Simulation summary

Within transition-state theory on optB88-vdW//r2SCAN+rVV10, the reaction N-H* + Hf(OtBu)4 → N-Hf(OtBu)3* + tBuOH (Hf(OtBu)4 = tetrakis(tert-butoxo)hafnium) at a full inhibitor layer of butanal (bound by butanal → C4H8O*; 0.9 per nm²) on amorphous Si3N4 with 4.3 NH2 and 4.3 NH per nm² (1.16 nm² cell, gas at 10 Pa) (remark: not checked against measurements; an unconfirmed saddle; crowded by its periodic images; its edge-sharing tetrahedra may be unusually reactive; one patch of a glass that a learned potential made; the separated products may be too high; the slab has a lower form; with estimated vibrations) is found to have a common logarithm of the net per-site reaction rate in s⁻¹ at 150 °C, competition from other reactions ignored of 2.1, a common logarithm of the net per-site reaction rate in s⁻¹ at 250 °C, competition from other reactions ignored of 3.2 and a common logarithm of the net per-site reaction rate in s⁻¹ at 350 °C, competition from other reactions ignored of 1.9. The reaction O-[C4H12NSi]* + CoCp2 → O-Co(C5H5)* + [C4H12NSi]C5H5 (CoCp2 = bis(cyclopentadienyl)cobalt) at a full inhibitor layer of bis(dimethylamino)dimethylsilane (bound by SiMe2(NMe2)2 + H* → SiC4H12N* + C2H7N; 0.7 per nm²) on methyl-terminated amorphous SiO2 with residual OH (2.8 Si-CH3 and 1.4 OH per nm²), a model of SiOCH (lateral cell area 1.45 nm², under 10 Pa of gas) was studied in transition-state theory on HSE06-D3(BJ)//r2SCAN+rVV10 (remark: not checked against measurements; from a constrained structure, not a true saddle; its electronic state is in doubt; one patch of a glass that a learned potential made; the slab may have a lower form; with estimated vibrations), where its common logarithm of the forward reaction rate coefficient (per second, from the adsorbed state) at 250 °C equals -31.4. An O atom (bonded to 1 In and 2 Ga; 3.21 Å from the defect) at interstitial H (charge -1; as a hydroxyl; nearest metals Ga at 2.3 Å, In at 2.4 Å, Ga at 2.6 Å, Zn at 2.6 Å and In at 2.6 Å) in amorphous In-Ga-Zn-O (In:Ga:Zn = 1:2:1) was studied in r2SCAN (remark: not checked against measurements; a learned potential made the glass; metals trap two of the electrons, and in HSE06 such forms are almost never as stable as charge +1; includes a lasting rearrangement of the glass; without the cell's charged background, about 0.2 eV higher per unit of positive charge; with the core hole its sign may differ), where its initial-state O 1s core-level shift (CLS) from the mean O binding energy in the defect-free film equals 0.40 eV and its initial-state ΔBE(O 1s) vs. the same atom without the defect equals -0.16 eV. Within r2SCAN, single-layer SnS with the SnS structure (at +1% biaxial strain, in a form with the polar displacement turned along the zigzag axis, on the polar form's lattice) (remark: not checked against measurements) is found to have an E_tot w.r.t. the polar form of 242.19 meV per 4-atom cell. Within r2SCAN, hydrogen interstitial defect in amorphous In-Ga-Zn oxide of metal composition In:Ga:Zn = 4:2:3 (averaged over the O sites of 3 In + 1 Ga type) (remark: a learned potential made the glass; not checked against measurements) is found to have an energy offset from the mean O site, q = +1 of 0.30 eV. Within r2SCAN, a Zn atom (with a share of the trapped electrons; neighbours O at 1.92 and 2.02 Å; nearest metal Zn at 2.32 Å; 4.16 Å from the defect) at interstitial H (charge -1; as a hydroxyl; nearest metals Zn at 2.4 Å, Zn at 2.4 Å, Zn at 2.5 Å, Zn at 2.5 Å and Ga at 2.6 Å) in low-density a-InGaZnO4 (ρ = 4.75 g/cm³) (remark: such values missed their lab check; a learned potential made the glass; it may ionize in a larger cell; metals trap two of the electrons, and in HSE06 such forms are almost never as stable as charge +1) is found to have a C_Q (e²qQ/h) of ⁶⁷Zn of 39.8 MHz and a quadrupole asymmetry parameter η of 0.55. A Ga atom (bonded to 5 O; 3.81 Å from the defect) at interstitial H (charge +1; as a hydroxyl; nearest metals Ga at 2.4 Å, Ga at 2.7 Å, In at 2.7 Å, Zn at 2.8 Å and Ga at 2.9 Å) in amorphous In-Ga-Zn oxide (In:Ga:Zn = 2:3:1) was studied in r2SCAN (remark: not checked against measurements; a learned potential made the glass; without the cell's charged background, about 0.2 eV higher per unit of positive charge; with the core hole its sign may differ), where its initial-state Ga 1s core-level shift (CLS) from the mean Ga binding energy in the defect-free film equals -0.46 eV and its initial-state ΔBE(Ga 1s) vs. the same atom without the defect equals 0.05 eV. The reaction CoCp(CO)2 → C7H4CoO2* + H* (by C-H scission; CoCp(CO)2 = dicarbonyl(cyclopentadienyl)cobalt) at a full inhibitor layer of (dimethylamino)trimethylsilane (bound by SiMe3(NMe2) → SiC5H14N* + ½ H2; 1.9 per nm²) on clean ruthenium (0001) surface (lateral cell area 1.57 nm², under 10 Pa of gas) was studied in transition-state theory on r2SCAN+rVV10 (remark: not checked against measurements; from a constrained structure, not a true saddle; the inhibitors move aside, over an unknown barrier; the rate leaves out the wait in a deeper state, so may be far too fast; the top may be a constrained point on the way into the layer; with estimated vibrations), where its common logarithm of the net per-site reaction rate in s⁻¹ at 150 °C, competition from other reactions ignored equals -5.6, its common logarithm of the net per-site reaction rate in s⁻¹ at 250 °C, competition from other reactions ignored equals -4.8 and its common logarithm of the net per-site reaction rate in s⁻¹ at 350 °C, competition from other reactions ignored equals -4.2.